| Compound | Space group | System | Functional | Remark | Result |
|---|---|---|---|---|---|
| bare monoclinic HfO₂(001) substrate | - | ordered monolayer of the carboxylic acid C7HF5O2 (R-COOH → RCOO* + H*, R = pentafluorophenyl, H* on a surface anion), surface density 2.53 molecules per nm², 2 in each cell | optB88-vdW on rev-vdW-DF2 geometries | not checked against measurements; the surface may rebuild to a lower form; includes a rearrangement of the surface | SAM formation energy per molecule vs the unfunctionalized surface and gas-phase precursor (negative if exothermic) -3.29 eV |
| WOF₂I₂ + HI → WOFI₃ + HF (gas-phase protonolysis) | - | - | r2SCAN-D4//ωB97X-D3(BJ) | the same calculation in ωB97M-V missed its lab check on activation energies | ΔH‡(298 K) relative to separated reactants on the singlet surface 61.1 kJ mol⁻¹ |
| SnH₃Cl + H₂ → SnH₄ + HCl (gas-phase protonolysis) | - | - | transition-state theory with Eckart tunneling on ωB97M-V//ωB97X-D3(BJ) | this method missed its lab check on rates | log10(k∞/cm³ molecule⁻¹ s⁻¹) at 100 °C -38.3; log10(k∞/cm³ molecule⁻¹ s⁻¹) at 200 °C -32.6; log10(k∞/cm³ molecule⁻¹ s⁻¹) at 300 °C -28.9; log10(k∞/cm³ molecule⁻¹ s⁻¹) at 400 °C -26.2 |
| near-interfacial V_O defect with one H atom added, a-HfO₂ on a-Al₂O₃ | - | 0.9 Å into the a-Al₂O₃ from interface 1 | HSE06 | one site in one model; the passivant doesn't stay bonded at the defect; its depth differs with its charge | net spin moment, q = +3 0.00 μB; d_min of the H atom (bond to O, q = +3) 0.960 Å; q_IAO(H), charge state +3 0.37 e |
| 2×1-reconstructed (100) face of silicon with one hydrogen atom chemisorbed on every dimer atom | - | gain peak (mostly the antisymmetric deformation of CH3 bonded to C) in the infrared difference spectrum (after less before, reacting groups only, field normal to the surface, 20 cm-1 line width) of the step Si-H* + Mo(NtBu)2(NMe2)2 → Si-Mo(NtBu)2(NMe2)* + HNMe2, lateral cell size 1.2 nm² | r2SCAN+rVV10 | not checked against measurements; the product may have lower forms | IR intensity gain per cell, expressed as a single line of equal peak height 10 km/mol |
| reaction Co(tmeda)Cl2* → Co(CH3N(CH3)CH2CHN(CH3)CH3)Cl2* + H* on Si-terminated CoSi2(111) precovered with 16.1 Si per nm² | - | 1.49 nm² cell, tmeda: tetramethylethylenediamine | optB88-vdW//rev-vdW-DF2 | the same calculation in rev-vdW-DF2 missed its lab check on clean surfaces' barriers; only an estimate, as no saddle converged; a reactant or product has no intact minimum | apparent activation energy relative to the gas-phase reactant -1.00 eV |
| amorphous SiO₂ with 4.1 OH/nm² | - | band of the O-H stretch of OH bonded to Si (2 modes per cell) at the reacting site before the step O-H* + SiMe3(NEt2) → O-SiMe2(NEt2)* + CH4, lateral cell size 1.5 nm² | r2SCAN+rVV10 | not checked against measurements; one small patch, and a learned potential made the glass | IR intensity per cell with the field normal to the surface 65 km/mol |
| orthorhombic dinickel silicide | Pnma, #62 | Cd(Si) | RPBE on r2SCAN geometries | not checked against measurements | defect formation energy of dissolved Cd, chemical potentials fixed by bulk Cd and bulk Si 2.10 eV |
| extra Ni atom in amorphous SiOₓ with x = 1.75 | - | total cell charge +3, mean over cells of the lowest-energy site | r²SCAN | the glass is a bond-switching model; charge or spin leaves the guest in some cells; an electronic state is unsure | total magnetisation 1 μB |
| corundum (alumina) | - | N(O)-Ga(Al) pair, defect charge +3, C1 point symmetry | r²SCAN | - | average N–O bond length over 2 bonds to the defect N 1.497 Å; total spin moment m_spin 0 μB |
| amorphous Ga-Zn oxide (Ga:Zn = 5:1) | - | Ga atom (bonded to 5 O; 3.99 Å from the defect) at interstitial H (charge -1; as H on metal; nearest metals Ga at 1.7 Å, Zn at 1.7 Å, Ga at 3.0 Å, Ga at 3.1 Å and Ga at 3.2 Å) | HSE06 on r2SCAN geometries | such values missed their lab check; a learned potential made the glass; usually not the lowest form at this charge; includes a lasting rearrangement of the glass | ⁷¹Ga QCC (C_Q) 15.3 MHz |
| [Co(H₃SiO₄)₂(H₂O)₄]⁺ in aqueous solution | - | octahedral, singlet, ligand bound by 2 O, protonated at O ×6; ligand, in any protonation state: silicate | B3LYP-D4/C-PCM with 12 explicit outer waters | - | mean length of the bonds between Co and ligand O 1.869 Å; average cobalt–water bond length 1.958 Å; hydrogen-bond number NHB (donor: solute, acceptor: outer waters) 11; count of accepted hydrogen bonds from outer-sphere water 7 |
| hexagonal aluminum nitride | P6₃mc, #186 | cleavage fracture along a (101̄0) sheet of Fe_i defects, B4 structure, planar density of iron atoms 1.62/nm², equivalent to 1 in 4 primitive cells of the plane, zero net cell charge, atomic layers 1.79 Å apart at the cleavage plane, each half ending in Al and N | HSE06 on r2SCAN geometries | not checked against measurements; may depend on the slab's thickness | relaxed ΔW_sep per Fe atom (bulk-to-surface E_seg, negative if embrittling) -4.95 eV; relative change in relaxed work of separation with respect to the pure crystal -27.5 %; relaxed cleavage energy (sum over both faces) 3.39 J/m2 |
| SiO2 on relaxed Si0.75Ge0.25(001) | - | Ge dangling bond (backed by two Si and one Ge) (charge -1; 1.0 Å into the Si0.75Ge0.25 from the interface; nearest its centre are Ge at 0.0 Å, Si at 2.4 Å and Si at 2.5 Å) in a stack | PBEsol on HSE06 geometries | atoms' shifts narrowly missed their lab check; one small model of the interface; the alloy is an ordered stand-in | initial-state O 1s XPS shift produced by the defect at a single atomic site 3.2 Å from its center -0.27 eV; initial-state O 1s XPS shift produced by the defect at a single atomic site 3.3 Å from its center -0.29 eV; initial-state Si 2p XPS shift produced by the defect at a single atomic site 3.6 Å from its center -0.36 eV; initial-state Si 2p XPS shift produced by the defect at a single atomic site 3.7 Å from its center -0.36 eV; defect-induced Si 2p BE shift without final-state effects (mean of 2 atoms 3.8 Å from the defect center, lower signed value of the 2 site types there) -0.37 eV; initial-state Si 2p BE shift due to the defect for the atom with the higher of 2 distinct values 3.8 Å from its center -0.25 eV |
| a-InGaO (In:Ga = 1:5) | - | O atom (bonded to 1 In and 2 Ga; 3.28 Å from the defect) at an O vacancy (charge +2; the missing O was bonded to 3 Ga; nearest metals Ga at 1.4 Å, Ga at 2.2 Å, Ga at 2.4 Å, Ga at 3.4 Å and Ga at 3.5 Å) | HSE06 on r2SCAN geometries | such values missed their lab check; a learned potential made the glass; the structure isn't a minimum in HSE06; includes a lasting rearrangement of the glass | NQCC C_Q for ¹⁷O 5.96 MHz |
| O vacancy near the interface of the (001) face of monoclinic ZrO₂ on amorphous SiO₂ | - | 5.9 Å from interface 2 on the m-ZrO₂ side, 3-fold Zr-coordinated site | TASK | one site in one model; the same calculation in HSE06 missed its lab check | effective electron correlation energy, U_eff, of the defect in charge state +1 0.42 eV; effective electron correlation energy, U_eff, of the defect in charge state 0 0.85 eV; effective electron correlation energy, U_eff, of the defect in charge state -1 0.17 eV |
| gas-phase Nb(N(CH₃)₂)5···H reactant complex of the abstraction giving Nb(CH₃NCH₂)(N(CH₃)₂)4 + H₂ | - | multiplicity = 2 | r2SCAN-D4//ωB97X-D3(BJ) | not checked against measurements | enthalpy at 298 K with respect to the infinitely separated reactants -67.9 kJ mol⁻¹ |
| single Re atom on freestanding 1T-ZrS₂ monolayer with one S vacancy in the top S layer | - | at the site where it settles coming from above | r2SCAN+rVV10 | this method missed its lab check | z coordinate relative to the sheet's mid-plane 1.60 Å |
| the reaction Ru(chd)(CO)3* → Ru(CO)3* + chd* on Ru(10-15) precovered with 11.8 H per nm² | - | 1.69 nm² cell, chd: 1,3-cyclohexadiene | rev-vdW-DF2 | this method missed its lab check on clean surfaces' barriers; an adsorbed state may be short-lived; DFT didn't follow the whole path | forward activation barrier from the adsorbed reactant 1.26 eV |
| zinc-blende AlAs | F-43m | O on As's site next to interstitial H, charge 0 | r²SCAN | - | Bader partial charge q on one aluminum atom lying 1.5 Å from the defect center 2.12 e; Al QTAIM charge (single atom, 2.5 Å from the defect centre, lower-valued of 2 site types there) 2.02 e; average Bader charge of 2 Al atoms 2.5 Å from the defect center (higher-valued of 2 types at that distance) 2.11 e; As Bader charge (mean of 2 atoms, 3.5 Å from defect centre) -1.95 e; As Bader charge (mean of 3 atoms, 3.8 Å from defect centre) -1.96 e; As Bader charge (mean of 2 atoms, 3.9 Å from defect centre) -2.00 e |
| fluorosilicate glass (SiOF) with 7% F (modelled as Si36F8O68) | - | reaction Si-O + HBr → Si-Br + H-O of one molecule with one Si-O bond, at one 1.59 Å bond picked as typical, with the attacked Si bonded to 1 F and 3 O, and the leaving O to 2 Si at an angle of 153° to the bond | r2SCAN+rVV10 | this method missed its lab check on reaction energies; the glass is a bond-switching model; the attacked bond doesn't fully break | G(products) − G(reactants) at 25 °C with each gas at 1 bar 1.75 eV; G(products) − G(reactants) at 400 °C with each gas at 1 bar 2.33 eV; G(products) − G(reactants) at 900 °C with each gas at 1 bar 3.07 eV |
| HfF4(100) with one added HfF4 unit | - | ligand transfer F* + Hacac → acac* + HF, which hands acac to the added Hf atom (originally bonded to 6 F), 1.52 nm² cell | r2SCAN+rVV10 | - | ΔE_ZPE for the barrier measured from the adsorbed state -0.02 eV; ZPE(TS) − ZPE(separated reactants) 0.02 eV; zero-point energy change upon adsorption prior to reaction 0.04 eV; reaction ZPE change, ΔZPE_rxn (separated products minus separated reactants) -0.09 eV |
| the gas-phase dissociation Nb(O)H(OiPr)2⁻ → Nb(O)H(OiPr) + OiPr⁻ | - | - | ωB97M-V//ωB97X-D3(BJ) | not checked against measurements | fragmentation energy at 0 K 3.77 eV |
| substitutional Ag on Ni sites at the Σ3 (111)[11̄0] STGB in CsCl-structured NiAl | - | solute coverage 1.76 atoms/nm² | RPBE | not checked against measurements | ΔE_seg, most stable site, referenced to the like site in bulk NiAl (negative for binding) -0.27 eV |
| pristine Ir(111) | - | C atom (bonded to H, 2 C and Co; C-C 1.50 to 1.51 Å, C-Co 2.02 Å) of intact adsorbed CoCp2, areal coverage of 0.98 per square nanometer | r2SCAN ΔSCF on r2SCAN+rVV10 geometries | not checked against measurements; partly dissociated, with a bond stretched by over 18%; may be in another magnetic state | C 1s BE shift from C with 4 bonded H neighbors in CH₄ vapor (WF of the adsorbate-free surface added) -1.97 eV; initial-state C 1s binding energy shift (vs. C bound to 4 H in gaseous CH₄, work function of the adsorbate-free surface added) 2.27 eV; final-state (FS) term of the C 1s CLS (ref. C bound to 4 H in CH₄ gas, adsorbate-free surface WF added) -4.24 eV |
| hydrogen interstitial defect in a-Ga-Sn-O, Ga/Sn = 1/1 | - | averaged across sites | DD-PBE0 | a learned potential made the glass; not checked against measurements; leaves out levels buried in the valence band, so may be too shallow; some of its traps are shallow in r2SCAN, and may ionise in a larger cell | occupied KS defect state energy referenced to the conduction-band minimum in the -1 charge state, as OH beside two trapped electrons -1.78 eV |
| 1T-hafnium disulfide | - | Agᵢ | DD-RSH-CAM + a hydrogenic model with r2SCAN's band mass | a lower state may be missing; less sure for a partly filled d or f shell; this method missed its lab check | (+/0) thermodynamic transition level above the valence band edge 2.04 eV; (+/0) thermodynamic transition level below the conduction band edge 0.02 eV |
| amorphous Ga-Zn oxide (Ga:Zn = 1:5) | - | Zn atom (bonded to 4 O; 3.68 Å from the defect) at an O vacancy holding one H (charge -1; as H on metal; the missing O was bonded to 1 Ga and 3 Zn; nearest metals Ga at 1.6 Å, Zn at 1.7 Å, Zn at 2.1 Å, Zn at 2.2 Å and Zn at 3.0 Å) | r²SCAN | such values missed their lab check; a learned potential made the glass; it may ionize in a larger cell; metals trap two of the electrons, and in HSE06 such forms are almost never as stable as charge +1 | C_Q (e²qQ/h) of ⁶⁷Zn 16.6 MHz; asymmetry ηQ of the quadrupole coupling tensor 0.62 |
| RhF₆ + HCl → RhClF₅ + HF (gas-phase protonolysis) | - | - | CCSD(T)//ωB97X-D3(BJ) | the same calculation in ωB97M-V missed its lab check on transition metals' reaction enthalpies | ΔH_rxn at 298 K -44.1 kJ mol⁻¹ |
| amorphous oxide with a metal composition of In:Ga:Zn = 1:1:2 | - | H atom (neighbours Ga at 1.52 Å (which has 3 O), Zn at 2.08 Å (4 O); nearest O at 2.22 and 2.39 Å) at an O vacancy with one H 3.7 Å away (charge -1; as H on metal; the missing O was bonded to 2 Ga and 1 Zn; the metals nearest to the vacant site are Zn at 1.4 Å, In at 1.9 Å, Zn at 2.3 Å, Ga at 3.0 Å and Zn at 3.3 Å) | r²SCAN | such values missed their lab check, which had only other elements; a learned potential made the glass; metals trap two of the electrons, and in HSE06 such forms are almost never as stable as charge +1 | ²H quadrupole coupling C_Q (eQV_zz/h) 0.087 MHz; asymmetry ηQ of the quadrupole coupling tensor 0.20 |
| P-4m2 phase of GaAlAs₂ with oxygen substituted for 3.12% of its arsenic atoms (6.8×10²⁰ dopants per cm³) | - | ordered alloy, periodic neutral dopants, undoped r2SCAN lattice, site symmetry m, no SOC | LAK on r2SCAN geometries | not checked against measurements; another form is close in energy, and other methods may prefer it | ΔE on doping (lowest sublevel of the split CB edge, majority spin) -1.216 eV; spectral weight of the lowest level arising from conduction-band-edge splitting in the majority-spin channel 9 %; doping-induced shift of the second-lowest sublevel of the split conduction band edge (majority spin) -0.129 eV; w2 of the split conduction band minimum (majority spin) 24 %; third-lowest conduction band edge sublevel shift on doping (majority spin) 0.101 eV; percentage spectral weight of the third-lowest split CBM level, majority-spin channel 49 % |
| SiHCl2 adsorbed on Si-terminated TaSi2(10-12) precovered with 6.5 I per nm² | - | 1.53 nm² cell | RPBE//rev-vdW-DF2 | the same calculation in rev-vdW-DF2 missed its lab check on clean surfaces; the surface itself rearranges; the layer rearranges into a higher form than its reference, and a lower one may exist; an adsorbed state may be short-lived; the search may have missed a lower arrangement of the layer | formation energy referenced to gas-phase HCl, SiH₄ and H₂ 0.20 eV; E_ads − E_ads(clean surface), positive if weaker 1.72 eV |